DFT results

Within r²SCAN on r²SCAN+rVV10 geometries, a surface Zr atom (bonded to 6 O, and to O of the adsorbate; 1.2 Å below the adsorbate-free surface's top heavy atom) beside the adsorbed product of the step (O)2Zr(NEtMe)2* + H2O → (O)2Zr(NEtMe)(OH)* + HNEtMe (earlier: Zr(NEtMe)4 binds at O-H and loses NEtMe as HNEtMe, then the grafted group loses NEtMe as HNEtMe to another O-H) on (-111)-oriented monoclinic ZrO2 after surface hydroxylation (4.5 × 10¹⁴ OH/cm² in bridging sites) (coverage 0.75 per nm²) (remark: the product may have lower forms) is found to have a Bader charge of Zr (ground state) of 2.69 e and a Bader charge of Zr (with the core hole, counting its charge) of 2.73 e.